Simulation summary

compound	space group	case	method	remark	result	expt.
Sc₃In₂Al₃N₈	#156	neutral vacancy on the indium sublattice (VIn) (site 2 of 2), relative to the pure elements, supercell of 48 atoms	AM05	doubtful: it includes the strain energy of another functional's geometry	defect formation energy 6.40 eV	-
MgMoF₆	#148	-	PBEsol	-	density of states within about 0.4 eV of the Fermi energy 0.503 states/eV per atom; spin polarization near the Fermi level 100 %; maximum local spin moment 1.241 μB	-
Sc4IrZn3	P4/mmm	neutral Zn vacancy (site 1 of 3), 32-atom cell, from the pure elements	r2SCAN+rVV10+SOC	-	defect formation energy 1.58 eV	-
Cs₂AgCl	#63	(001)-oriented surface, 9.8 Å slab	HISS	-	calculated E_gap 0.33 eV	-
HfZr₂Se₃Te₃	-	two-dimensional crystal	r2SCAN	-	E_vac − E_F 5.00 eV	-
Cd5Zn3Se8	P3m1	neutral Se vacancy (site 4 of 8), 48-atom cell	HSE06	-	average outward relaxation of the first-neighbor shell around the defect -0.487 Å; maximum host-atom displacement 0.693 Å	-
Mg₂ZnV₂O₈	#12	-	LDA	-	ΔE_f -2.76 eV per atom	-
Nb₅Pd₂	#139	-	HSE06	-	density of states within about 0.2 eV of the Fermi energy 0.703 states/eV per atom	-
Pd₅Ni₂	#139	-	PBEsol	-	B_0 207 GPa	-
Pb5Se3Te2	Immm	(010) surface, 12.5 Å film	SCAN+rVV10	doubtful: it includes the strain energy of another functional's geometry	E_surf 0.26 J m-2	-
Ti₃V₂Al	#65	-	PBEsol	-	aggregate shear-wave velocity V_S 2.676 km s⁻¹; Debye temperature from elastic wave velocities 364.2 K	-
Zn₅HgSe₄Te₂	#157	-	MACE-MPA-0 (machine-learned potential)	-	V/N 26.7 Å³/atom	-
Mn₂FeGeN	#140	-	PBEsol	-	density of states within about 0.4 eV of the Fermi energy 0.986 states/eV per atom; spin polarization near the Fermi level -5.74 %; maximum local spin moment 0.476 μB	-
C14 Laves phase Mg₂Eu	-	(101̄0)-oriented surface, 5.4 Å slab	PBEsol	-	mean distance to the closest neighbouring atom 3.187 Å; vertical distance between the film's topmost and bottommost nuclei 3.777 Å; min. internuclear distance 3.005 Å	-
LaBiO₂Te	#42	-	r2SCAN	-	V/N 21.3 Å³/atom	-
ruthenium trioxide	#182	(112̄0)-oriented surface, 4.7 Å slab	HSE06	doubtful	calculated E_g^dir 0.344 eV	-
yttrium fluoride	#165	-	HSE06	-	a-axis length 6.786 Å; lattice parameter c 6.950 Å; calculated density 5.245 g cm⁻³; mean distance to the closest neighbouring atom 2.298 Å; min. internuclear distance 2.266 Å	YF3 (orthorhombic YF3 type, Pnma): density 5.069 g/cm³ (X-ray density, X-ray diffraction)
La₄Ag₂O	#139	neutral interstitial hydrogen atom (Hᵢ), relative to the pure elements, supercell of 35 atoms	OFR2	doubtful: it includes the strain energy of another functional's geometry	defect formation energy -0.64 eV	-
MgHfAl2	P4/mmm	Cu substituting for Mg, 1 in 8	r2SCAN+SOC	-	density of states within about 0.4 eV of the Fermi energy 0.290 states/eV per atom	-
MgTe	R-3m	sheet, 2 layers	HSE06+D3	-	energy of cleavage 0.17 J m-2	-
Ag₃Ga₂	-	(0001) slab, ca. 11 Å thick	PBEsol	-	density of states within about 0.2 eV of the Fermi energy 0.275 states/eV per atom	-
Pt₂PdCu₃	#123	-	MN15-L	-	density of states within about 0.4 eV of the Fermi energy 0.839 states/eV per atom	-
TaCr₂	#227	manganese incorporated on the tantalum sublattice (MnTa), substituted fraction x = 1/8	LDA	-	density of states within about 0.4 eV of the Fermi energy 1.033 states/eV per atom; spin polarization near the Fermi level 5.16 %; total spin moment per cell 3.939 μB; maximum local spin moment 2.650 μB	-
TiPdNiAu	-	(100) slab, around 8 angstroms thick, outermost gold swapped out for copper	PBEsol	-	density of states within about 0.2 eV of the Fermi energy 0.841 states/eV per atom; spin polarization near the Fermi level 9.86 %; maximum local spin moment 0.341 μB	-
LiFeTi2O6	R3	neutral Li-on-Ti antisite (6-fold site), 40-atom cell	PBEsol+DMFT	not the ground state	largest local d moment surviving at long times in the paramagnet 4.340 μB; max. instantaneous d moment 4.412 μB	-
ZrSnSe2S2	P-4	neutral Se-on-Sn antisite (next to 4 Se), 24-atom cell	r2SCAN	-	average outward relaxation of the first-neighbor shell around the defect -0.023 Å; maximum host-atom displacement 0.027 Å	-
SrZnIn₂Sn	#107	-	r2SCAN+D3(BJ)	-	V/N 26.0 Å³/atom	-
Ba₂MgF₆	-	(100) slab, around 8 Å in thickness, indices relative to the ordered structure's axes, outermost F exchanged for Br	HSE06	-	calculated E_g^dir 5.488 eV	-
AgSnF6	P-1	neutral F vacancy (site 3 of 3), 32-atom cell	PBEsol	-	density of states within about 0.4 eV of the Fermi energy 0.433 states/eV per atom	-
silver zinc phosphate	#82	-	PBEsol	-	calculated E_gap 1.80 eV	-
NbRhNi	Amm2	(100) surface, 17.3 Å film	PBEsol	-	E_surf 2.63 J m-2	-
LaCu₂Zn₄	#139	(101)-oriented surface, 12.1 Å slab	r2SCAN+D3(BJ)+SOC	-	calculated E_gap 0.00 eV	-